| formula | space group | system | functional | remark | result |
|---|---|---|---|---|---|
| ordered LiMg0.5Hg0.5F3 | R3 | +1% [0001] uniaxial strain | DFT (r2SCAN) | without LO-TO splitting | maximum zone-center phonon frequency (no LO-TO splitting) 448 cm⁻¹ |
| Cd4Se3Te | Pmm2 | - | PET-OMat-S (machine-learned potential) | - | average lattice thermal conductivity at 300 K 4.948 W/(m K); mean phonon thermal conductivity κ_ph at 300 K, excluding phonon-isotope scattering 5.009 W/(m K) |
| B2PSb | R3m | -1% [11-20] uniaxial strain | DFT (r2SCAN) | - | energy relative to the unstrained structure 1.276 meV atom⁻¹; uniaxial stress (tension positive) -2.784 GPa |
| Ba3Zn2Sb4 | C2/m | - | r2SCAN+SOC | - | volume 33.7 Å³/atom |
| ordered K0.5Na0.5ZnP | P4mm | - | DFT (PBEsol) | - | Hill-averaged shear modulus G_H 21.31 GPa; VRH-averaged elastic modulus E 52.51 GPa; single-crystal elastic constant C11 98.97 GPa; single-crystal elastic constant C12 16.34 GPa; single-crystal elastic constant C13 17.45 GPa |
| ZrCuPdAl | F-43m | - | DFT (PBEsol) | - | intrinsic resistivity at 300 K 46.8 μΩ·cm |
| ZrAgCuSn | F-43m | constrained to the ZrRhCuSn lattice | hybrid DFT (HSE06) | - | near-Fermi-level density of states (DOS, window half-width ≈ 0.2 eV) 0.352 states/eV per atom; Fermi-surface average of v_F 5.386 10⁵ m/s |
| AlB2N2P | I-4m2 | -1.5% uniaxial strain along [110] | DFT (PBEsol) | - | volume 9.2 Å³/atom |